CuBiO2 [P21/m], -0.75% biaxial strain in the (001) plane | PBE0 (remark: doubtful: the step to a band edge, which was taken from another method's bands, may not hold here) | computed band gap: 2.4 eV
MgLa2O4 [Cmce] | HSE | computed band gap: 4.9 eV
Cs2Hg2Br2I3Cl [Pm] | GGA-PBEsol | computed band gap: 2.0 eV
PdAuSn6 [R-3] | HSE12 | computed band gap: 0.0 eV